| compound | space group | case | theory | remark | result |
|---|---|---|---|---|---|
| MnSrCs2Br6 | P-3m1 | neutral Mn self-interstitial, 30-atom cell | PBE0 | - | calculated largest eigenvalue gap in the neighborhood of the Fermi level 2.174 eV; calculated energy of the lowest unoccupied state relative to the highest occupied state 1.715 eV; total magnetic moment per cell 18 μB; maximum local spin moment 4.564 μB |
| Cu2Pt3Ba | P6/mmm | neutral Cu-site vacancy, 36-atom cell, from the pure elements | r²SCAN | - | formation energy 0.89 eV |
| Sn2Rh2Sr(100) surface | I4/mmm | 4.4 Å film | rev-vdW-DF2 | doubtful | DOS near EF (about ±0.2 eV) 0.760 states/eV per atom |
| CuNb2Si2(100) surface | Immm | 3.7 Å film | WC | doubtful: it includes the strain energy of another functional's geometry | surface formation energy 2.60 J/m² |
| AmSb | R-3m | Ga substituting for Sb, 1 in 14 | MS-PBEl | doubtful | DOS near EF (about ±0.4 eV) 2.471 states/eV per atom |
| La6CN2(110) surface | P-1 | 9.3 Å film | r²SCAN | doubtful: it includes the strain energy of another functional's geometry | surface formation energy 0.76 J/m² |
| Sn2Cd2As3P | Fmm2 | - | GGA-PBEsol | - | calculated energy band gap 0.00 eV |
| Ga2Zn3Sr | P6/mmm | neutral Zn-on-Ga antisite defect, 36-atom cell | GGA-PBEsol | - | DOS near EF (about ±0.4 eV) 0.334 states/eV per atom |
| HSbS2 | P-1 | neutral Sb-on-S antisite defect (next to 1 H), 32-atom cell, from the pure elements | MACE-MPA-0+D3(BJ) (machine-learned potential) | - | formation energy 1.42 eV |
| RuMoNbC(11-20) surface | P-6m2 | 7.5 Å film | GGA-PBEsol | - | electron work function 4.04 eV |
| IrZrHf2N | Cmcm | - | HSE | - | DOS near EF (about ±0.2 eV) 0.327 states/eV per atom |
| Ga3Co4V(100) surface | I4/mmm | 8.0 Å film | r²SCAN | doubtful | DOS near EF (about ±0.2 eV) 0.450 states/eV per atom; spin polarization near the Fermi level -2.06 %; maximum local spin moment 1.254 μB |
| Zr5AlSb3 | P63/mcm | neutral Sb-on-Al antisite, 36-atom cell | HSEsol | - | DOS near EF (about ±0.4 eV) 0.379 states/eV per atom |
| Sn2TaBa3O9 | P2/m | - | GGA-PBEsol | doubtful: the average over energy may be far from the value at the Fermi level itself, and can even change the other way | DOS near EF (about ±0.4 eV) 0.115 states/eV per atom |
| In3AgTi12 | P4/mmm | Si substituting for In (site 2 of 2), 1 in 6 | vdW-DF-C09 | doubtful: it includes the strain energy of another functional's geometry | energy of substitution -1.45 eV |
| In3AlAs4 | Cm | neutral In vacancy (site 2 of 6), 48-atom cell, from the pure elements | GGA-PBEsol | doubtful: it relaxed to a cell whose proportions differ from the given one's by over 8% | formation energy 3.19 eV |